Computed values

reorganized form of the bare monoclinic HfO2 (001) facet after HCl adsorption to a coverage of 2.8 nm⁻², 1.05 nm² supercell / rev-vdW-DF2//r²SCAN+rVV10 / vacuum-level shift ΔE_vac from the unmodified surface, with the slab-interior potential as reference: 0.06 eV
Si0.5Ge0.5(100), with OH on each dimer's Si and H on its Ge, on alternate sides of the row, after replacing 2.4 OH per nm² by F, 1.23 nm² supercell / HSE06//r²SCAN+rVV10 (remark: one random arrangement of the alloy; r2SCAN+rVV10 missed its lab check on level shifts) / vacuum-level shift ΔE_vac from the unmodified surface, with the slab-interior potential as reference: 0.70 eV
hydroxylated bixbyite In2O3(111), with 3.4 bridging OH per nm², after replacing 3.4 OH per nm² by F, 1.78 nm² cell / r²SCAN+rVV10 / vacuum-level shift ΔE_vac from the unmodified surface, with the slab-interior potential as reference: 1.52 eV
initially bare α-quartz SiO2(0001), closed by siloxane bridges, after adsorbing 0.7 HF per nm², 1.44 nm² cell / RPBE//r²SCAN+rVV10 (remark: a rebuilt layer, which a real surface needn't reach) / vacuum-level shift ΔE_vac from the unmodified surface, with the slab-interior potential as reference: -0.02 eV